hcp hafnium metal (P6₃/mmc), (101̄0) surface plane, 10.9 Å film
functional: DFT (PBEsol)
mean nearest-neighbor separation: 3.052 Å
film thickness (nucleus to nucleus): 8.907 Å
shortest interatomic contact: 3.045 Å

ordered W₀.₅Mo₀.₅GeSi (Cmmm), (100) surface plane, 4.7 Å film
functional: DFT (PBE)
mean nearest-neighbor separation: 2.610 Å
film thickness (nucleus to nucleus): 3.183 Å
shortest interatomic contact: 2.537 Å

ordered Mg₀.₂Zn₀.₈S₀.₂Se₀.₈ (R3m), (112̄0) surface plane, 8.0 Å film
functional: DFT (PBEsol)
mean nearest-neighbor separation: 2.372 Å
film thickness (nucleus to nucleus): 6.717 Å
shortest interatomic contact: 2.252 Å

Sr₂K₅As₃ (I4/mmm), (100) surface plane, 10.8 Å film
functional: DFT (PBEsol)
mean nearest-neighbor separation: 3.222 Å
film thickness (nucleus to nucleus): 8.834 Å
shortest interatomic contact: 3.057 Å

HfO2 (P42/nmc), (100) surface, 3.6 Å film
functional: DFT (PBEsol)
mean nearest-neighbor separation: 1.969 Å
film thickness (nucleus to nucleus): 1.869 Å
shortest interatomic contact: 1.969 Å

Co₂RhAl (Pmmm), (110) surface plane, 8.4 Å film
functional: DFT (PBEsol)
mean nearest-neighbor separation: 2.489 Å
film thickness (nucleus to nucleus): 6.812 Å
shortest interatomic contact: 2.447 Å

lead monosulfide (P6₃mc), (101̄0) surface plane, 14.2 Å film
functional: DFT (PBE)
mean nearest-neighbor separation: 2.812 Å
film thickness (nucleus to nucleus): 12.80 Å
shortest interatomic contact: 2.750 Å

NbTiGe₂ (Cmmm), (010) surface plane, 4.7 Å film
functional: DFT (PBEsol)
mean nearest-neighbor separation: 2.604 Å
film thickness (nucleus to nucleus): 2.323 Å
shortest interatomic contact: 2.588 Å